Calculations on WMoSiN (space group Pmm2) with r2SCAN+rVV10 yield a density of states within about 0.2 eV of the Fermi level of 0.400 states/eV per atom and a mean Fermi velocity of 3.858 10⁵ m/s. Calculations on HfCo2PdSi4 (space group Pm) (-2.25% biaxial strain in the (010) plane, other dimensions held) with PW91 yield a density of states within about 0.2 eV of the Fermi level of 0.445 states/eV per atom. With RPBE, we obtain for LiPbN (space group P42/mmc) (at 4.5 GPa) a density of states within about 0.2 eV of the Fermi level of 0.239 states/eV per atom. Calculations on NbMoSSe3 (space group P3m1) (-0.5% equibiaxial strain in (0001)) with GFN1-xTB (tight binding) (remark: doubtful: it relaxed to a cell whose proportions differ from the given one's by over 8%) yield a density of states within about 0.2 eV of the Fermi level of 0.772 states/eV per atom, an energy relative to the unstrained cell of 0.316 meV/atom and a mean in-plane stress, positive in tension of -0.674 GPa. Calculations on BaHfZn2 (space group P4/mmm) (+1% uniaxial strain along [110]) with GGA-PBEsol yield a density of states within about 0.2 eV of the Fermi level of 0.646 states/eV per atom, a mean Fermi velocity of 4.058 10⁵ m/s, an energy relative to the unstrained cell of 0.680 meV/atom and a uniaxial stress, positive in tension of 0.845 GPa. With GGA-PBE, we obtain for VFeO3 (space group R32) a density of states within about 0.2 eV of the Fermi level of 0.864 states/eV per atom, a spin polarisation near the Fermi level of 5.25 % and a largest spin moment on one atom of 3.466 μB. Calculations on BaCuAs (space group P63/mmc) (at 1 GPa) with SCAN yield a density of states within about 0.2 eV of the Fermi level of 0.075 states/eV per atom. Calculations on CuSnO2 (space group P4/nmm) with PBE+D3(BJ) yield a density of states within about 0.2 eV of the Fermi level of 0.395 states/eV per atom. With r2SCAN+rVV10, we obtain for Ta2NbN3 (space group P-6) (remark: doubtful) a density of states within about 0.2 eV of the Fermi level of 0.091 states/eV per atom. Calculations on Fe2PtNi (space group Cmmm) with r²SCAN yield a density of states within about 0.2 eV of the Fermi level of 0.576 states/eV per atom, a mean Fermi velocity of 4.909 10⁵ m/s, a spin polarisation near the Fermi level of -52.05 % and a largest spin moment on one atom of 3.008 μB. Calculations on Sc2Bi2As3Cl3 (space group C2/m) with PBE+D3(BJ) yield a density of states within about 0.2 eV of the Fermi level of 0.141 states/eV per atom. Calculations on a two-dimensional crystal of TiSnTaSe6 with WC yield a density of states within about 0.2 eV of the Fermi level of 0.214 states/eV per atom. With GGA-PBEsol, we obtain for Fe7Mn (space group P-6m2) a density of states within about 0.2 eV of the Fermi level of 1.197 states/eV per atom. With GGA-PBE, we obtain for Zr3Ti3In2C2 (space group P4mm) a density of states within about 0.2 eV of the Fermi level of 0.665 states/eV per atom and an energy relative to the P-4m2 order of 5.612 meV/atom. Calculations on CoPtNi (space group Imm2) (-1% equibiaxial strain in (001)) with GGA-PBEsol yield a density of states within about 0.2 eV of the Fermi level of 0.987 states/eV per atom, a mean Fermi velocity of 3.130 10⁵ m/s, a spin polarisation near the Fermi level of -61.57 % and a largest spin moment on one atom of 1.852 μB. Experimentally, PtMn (P4/mmm) at ambient pressure has an ordered moment of 4.3 μB (for Mn, atomically ordered). Calculations on PtMn (space group P4/mmm) (at 10 GPa, started as P4/mmm) with GGA-PBEsol yield a density of states within about 0.2 eV of the Fermi level of 0.607 states/eV per atom, a spin polarisation near the Fermi level of -8.06 % and a largest spin moment on one atom of 3.615 μB. Calculations on Ag (space group Im-3m) with WC+SOC yield a density of states within about 0.2 eV of the Fermi level of 0.280 states/eV per atom and a mean Fermi velocity of 13.74 10⁵ m/s. Calculations on a sheet of InAsS4 (+1% biaxial strain in its plane) with PBE+D3 (remark: doubtful: the average over energy may be far from the value at the Fermi level itself, and can even change the other way) yield a density of states within about 0.2 eV of the Fermi level of 0.376 states/eV per atom. Calculations on CoCuAl2 (space group P4/mmm) with GGA-PBE yield a density of states within about 0.2 eV of the Fermi level of 0.329 states/eV per atom, a mean Fermi velocity of 6.244 10⁵ m/s, a spin polarisation near the Fermi level of 7.16 % and a largest spin moment on one atom of 0.556 μB. Calculations on TaPtSe4 (space group P2/m) (in the unit cell of TaPtS4) with r²SCAN yield a density of states within about 0.2 eV of the Fermi level of 0.591 states/eV per atom. With GGA-PBEsol, we obtain for PtNi3 (space group Pmmm) (+2.4% uniaxial strain along [010], other dimensions held) a density of states within about 0.2 eV of the Fermi level of 1.593 states/eV per atom, a spin polarisation near the Fermi level of -72.95 %, a largest spin moment on one atom of 0.741 μB, an energy relative to the unstrained cell of 5.422 meV/atom and a uniaxial stress, positive in tension of 6.849 GPa. Calculations on Ca2TiNbO6 (space group P4/mmm) (in the unit cell of Sr2TiNbO6) with GGA-PBE yield a density of states within about 0.2 eV of the Fermi level of 0.219 states/eV per atom. With GGA-PBEsol, we obtain for Hf2Ti2CrC5 (space group R-3m) (-2% equibiaxial strain in (0001)) a density of states within about 0.2 eV of the Fermi level of 0.242 states/eV per atom, an energy relative to the unstrained cell of 15.51 meV/atom and a mean in-plane stress, positive in tension of -11.96 GPa. With LDA, we obtain for In2NSb (space group R3m) a density of states within about 0.2 eV of the Fermi level of 0.333 states/eV per atom. With GGA-PBEsol, we obtain for CsCl-type PdIn a density of states within about 0.2 eV of the Fermi level of 0.347 states/eV per atom and a mean Fermi velocity of 10.45 10⁵ m/s. With GGA-PBE, we obtain for a sheet of Mg2FeO6 (remark: doubtful: the run may have ended in a false, metastable or unconverged electronic or spin state) a density of states within about 0.2 eV of the Fermi level of 1.382 states/eV per atom, a spin polarisation near the Fermi level of -4.06 % and a largest spin moment on one atom of 2.215 μB. With AM05, we obtain for Ti3VWC5 (space group R3m) a density of states within about 0.2 eV of the Fermi level of 0.316 states/eV per atom. With GGA-PBE, we obtain for Ge2Si (space group I4/mmm) a density of states within about 0.2 eV of the Fermi level of 0.437 states/eV per atom, a mean Fermi velocity of 11.19 10⁵ m/s and an energy relative to the Pm structure of 387.5 meV/atom. With AM05, we obtain for NaHgCl2 (space group P4/mmm) a density of states within about 0.2 eV of the Fermi level of 0.243 states/eV per atom and a mean Fermi velocity of 6.798 10⁵ m/s. Calculations on θ-TaN (space group P-6m2) (-3% equibiaxial strain in (0001)) with LAK yield a density of states within about 0.2 eV of the Fermi level of 0.021 states/eV per atom, an energy relative to the unstrained cell of 55.12 meV/atom and a mean in-plane stress, positive in tension of -27.89 GPa. Calculations on MoSn2S2Se4 (space group P-3m1) (at 1.5 GPa) with GGA-PBE yield a density of states within about 0.2 eV of the Fermi level of 0.205 states/eV per atom. Calculations on V3Ga (space group Pm-3n) (in the unit cell of Nb3Ga) with GGA-PBE yield a density of states within about 0.2 eV of the Fermi level of 1.568 states/eV per atom.